Calculated properties

Within DFT-PBEsol, Ni4Fe (#87) is found to have a minimum eigenvalue of the electron-phonon resistivity tensor ρe-ph at 300 K of 2.25 μΩ-cm, an average transport spin polarization P (phonon scattering only) of 96 %, a magnitude of the mean spin polarization P of the phonon-limited conductivity of 96 % and a phonon-limited current spin polarization P, maximized over direction of 96 %. Within DFT (r2SCAN), Ti5O2 (#12) (spin-orbit: if heavy) is found to have a minimum eigenvalue of the electron-phonon resistivity tensor ρe-ph at 300 K of 29.31 μΩ-cm, a ratio of the resistivity along the least conductive direction to that along the most conductive of 3.77, a r2SCAN Ziman electron-phonon resistivity at 77 K, SOC-corrected where applicable of 4.10 μΩ-cm, an electron transport relaxation time τtr at 300 K (Drude model, r2SCAN, incl. any SOC correction) of 13.2 fs, a bare plasma frequency from the r2SCAN functional, after any correction for spin-orbit effects of 2.77 eV and a r2SCAN resistivity of a square wire of width 8 nm at 300 K, including any spin-orbit correction of 39.1 μΩ-cm. HfSc3N4 (#65) was studied in DFT-PBEsol, where its minimum eigenvalue of the electron-phonon resistivity tensor ρe-ph at 300 K equals 9.58 μΩ-cm, its ratio of the resistivity along the least conductive direction to that along the most conductive equals 1.03, its phonon contribution to the electrical resistivity at 77 K (Ziman formula) equals 0.39 μΩ-cm, its phonon-limited (1/ρ)(dρ/dT) at T = 300 K equals 0.528 % per K, its τ_Drude(300 K) equals 18.6 fs and its PBEsol plasma energy equals 5.21 eV. Within DFT-PBEsol, TlCd3Sr4 (#139) is found to have a minimum eigenvalue of the electron-phonon resistivity tensor ρe-ph at 300 K of 28.91 μΩ-cm, a ratio of the resistivity along the least conductive direction to that along the most conductive of 1.21, a phonon contribution to the electrical resistivity at 77 K (Ziman formula) of 7.42 μΩ-cm, a phonon-limited (1/ρ)(dρ/dT) at T = 300 K of 0.339 % per K, a τ_Drude(300 K) of 10.8 fs and a PBEsol plasma energy of 3.72 eV. ZrTiTe4 (P2/m) was studied in DFT-PBEsol, where its minimum eigenvalue of the electron-phonon resistivity tensor ρe-ph at 300 K equals 40.69 μΩ-cm, its ratio of the resistivity along the least conductive direction to that along the most conductive equals 2.06, its phonon contribution to the electrical resistivity at 77 K (Ziman formula) equals 8.53 μΩ-cm, its phonon-limited (1/ρ)(dρ/dT) at T = 300 K equals 0.355 % per K, its τ_Drude(300 K) equals 9.6 fs and its PBEsol plasma energy equals 3.22 eV. Cd3PdSr2 (#8) (spin-orbit: if heavy) was studied in DFT (r2SCAN), where its minimum eigenvalue of the electron-phonon resistivity tensor ρe-ph at 300 K equals 23.04 μΩ-cm, its ratio of the resistivity along the least conductive direction to that along the most conductive equals 2.34, its r2SCAN Ziman electron-phonon resistivity at 77 K, SOC-corrected where applicable equals 7.67 μΩ-cm, its r2SCAN phonon-limited temperature coefficient of resistivity α at 300 K with any correction for spin-orbit coupling equals 0.340 % per K, its electron transport relaxation time τtr at 300 K (Drude model, r2SCAN, incl. any SOC correction) equals 8.3 fs and its bare plasma frequency from the r2SCAN functional, after any correction for spin-orbit effects equals 4.15 eV. IrLaAs (#109) was studied in DFT-PBEsol, where its minimum eigenvalue of the electron-phonon resistivity tensor ρe-ph at 300 K equals 131.48 μΩ-cm, its ratio of the resistivity along the least conductive direction to that along the most conductive equals 1.02, its phonon contribution to the electrical resistivity at 77 K (Ziman formula) equals 28.81 μΩ-cm, its phonon-limited (1/ρ)(dρ/dT) at T = 300 K equals 0.343 % per K, its τ_Drude(300 K) equals 4.2 fs and its PBEsol plasma energy equals 2.98 eV. Within DFT (r2SCAN), LaBa2O3 (#71) is found to have a minimum eigenvalue of the electron-phonon resistivity tensor ρe-ph at 300 K of 29.83 μΩ-cm. Nb3Ti2B6 (#65) was studied in DFT-PBEsol, where its minimum eigenvalue of the electron-phonon resistivity tensor ρe-ph at 300 K equals 7.74 μΩ-cm, its ratio of the resistivity along the least conductive direction to that along the most conductive equals 2.17, its phonon contribution to the electrical resistivity at 77 K (Ziman formula) equals 0.57 μΩ-cm, its phonon-limited (1/ρ)(dρ/dT) at T = 300 K equals 0.489 % per K, its τ_Drude(300 K) equals 34.6 fs and its PBEsol plasma energy equals 3.54 eV. Within DFT-PBEsol, Zr5Ge3 (#193) is found to have a minimum eigenvalue of the electron-phonon resistivity tensor ρe-ph at 300 K of 25.14 μΩ-cm, a ratio of the resistivity along the least conductive direction to that along the most conductive of 2.22, a phonon contribution to the electrical resistivity at 77 K (Ziman formula) of 5.87 μΩ-cm, a phonon-limited (1/ρ)(dρ/dT) at T = 300 K of 0.365 % per K, a τ_Drude(300 K) of 16.5 fs and a PBEsol plasma energy of 2.73 eV. Sc3As2Se (#59) (spin-orbit: if heavy) was studied in DFT (r2SCAN), where its minimum eigenvalue of the electron-phonon resistivity tensor ρe-ph at 300 K equals 19.07 μΩ-cm, its ratio of the resistivity along the least conductive direction to that along the most conductive equals 1.39, its r2SCAN Ziman electron-phonon resistivity at 77 K, SOC-corrected where applicable equals 2.58 μΩ-cm, its r2SCAN phonon-limited temperature coefficient of resistivity α at 300 K with any correction for spin-orbit coupling equals 0.379 % per K, its electron transport relaxation time τtr at 300 K (Drude model, r2SCAN, incl. any SOC correction) equals 15.1 fs and its bare plasma frequency from the r2SCAN functional, after any correction for spin-orbit effects equals 3.80 eV. Co3Fe2Ge (#164) was studied in DFT-PBEsol, where its minimum eigenvalue of the electron-phonon resistivity tensor ρe-ph at 300 K equals 6.75 μΩ-cm, its average transport spin polarization P (phonon scattering only) equals 95 %, its magnitude of the mean spin polarization P of the phonon-limited conductivity equals 95 % and its phonon-limited current spin polarization P, maximized over direction equals 96 %. AuMg2 (#123) was studied in DFT (r2SCAN), where its minimum eigenvalue of the electron-phonon resistivity tensor ρe-ph at 300 K equals 7.22 μΩ-cm. Within DFT (r2SCAN), GaZr3C (#63) is found to have a minimum eigenvalue of the electron-phonon resistivity tensor ρe-ph at 300 K of 21.53 μΩ-cm. Pt4La3 (#148) was studied in DFT (r2SCAN), where its minimum eigenvalue of the electron-phonon resistivity tensor ρe-ph at 300 K equals 51.09 μΩ-cm. Zr2ScN2 (#71) was studied in DFT-PBEsol, where its minimum eigenvalue of the electron-phonon resistivity tensor ρe-ph at 300 K equals 22.06 μΩ-cm, its ratio of the resistivity along the least conductive direction to that along the most conductive equals 1.56, its phonon contribution to the electrical resistivity at 77 K (Ziman formula) equals 2.24 μΩ-cm, its phonon-limited (1/ρ)(dρ/dT) at T = 300 K equals 0.439 % per K, its τ_Drude(300 K) equals 8.9 fs and its PBEsol plasma energy equals 4.44 eV. Within DFT-PBEsol, TiO (#189) is found to have a minimum eigenvalue of the electron-phonon resistivity tensor ρe-ph at 300 K of 23.40 μΩ-cm, a ratio of the resistivity along the least conductive direction to that along the most conductive of 1.01, a phonon contribution to the electrical resistivity at 77 K (Ziman formula) of 1.46 μΩ-cm, a phonon-limited (1/ρ)(dρ/dT) at T = 300 K of 0.459 % per K, a τ_Drude(300 K) of 49.1 fs and a PBEsol plasma energy of 2.06 eV. Nb3Se4 (P63/m) was studied in DFT (r2SCAN), where its minimum eigenvalue of the electron-phonon resistivity tensor ρe-ph at 300 K equals 146.28 μΩ-cm. La4As3S (Cmmm) was studied in DFT (r2SCAN), where its minimum eigenvalue of the electron-phonon resistivity tensor ρe-ph at 300 K equals 24.33 μΩ-cm. Within DFT (r2SCAN), InMgHo (#189) is found to have a minimum eigenvalue of the electron-phonon resistivity tensor ρe-ph at 300 K of 19.44 μΩ-cm. Within DFT (r2SCAN), TaHf2Si2 (#127) is found to have a minimum eigenvalue of the electron-phonon resistivity tensor ρe-ph at 300 K of 14.81 μΩ-cm. AlW2Si3 (#99) was studied in DFT-PBEsol, where its minimum eigenvalue of the electron-phonon resistivity tensor ρe-ph at 300 K equals 17.41 μΩ-cm, its ratio of the resistivity along the least conductive direction to that along the most conductive equals 3.30, its phonon contribution to the electrical resistivity at 77 K (Ziman formula) equals 2.51 μΩ-cm, its phonon-limited (1/ρ)(dρ/dT) at T = 300 K equals 0.399 % per K, its τ_Drude(300 K) equals 17.9 fs and its PBEsol plasma energy equals 3.47 eV. Within DFT (r2SCAN), HfNb3C4 (Pm-3m) is found to have a minimum eigenvalue of the electron-phonon resistivity tensor ρe-ph at 300 K of 25.23 μΩ-cm. Within DFT (r2SCAN), Zr2AlGe (P21/m) is found to have a minimum eigenvalue of the electron-phonon resistivity tensor ρe-ph at 300 K of 12.65 μΩ-cm.